Computed values

CHGNet 0.3.0 (machine-learned potential) run on WMoS3O (P1) (remark: doubtful: the cells may differ in a second way, such as a distortion that only some of them made, so their differences needn't come from the stated change) finished: energy relative to the Amm2 order = -23.20 meV/atom
PET-OMat-S (machine-learned potential) run on orthorhombic Ta3CN2 (Imm2, #44) finished: energy relative to the Amm2 order = 4.466 meV/atom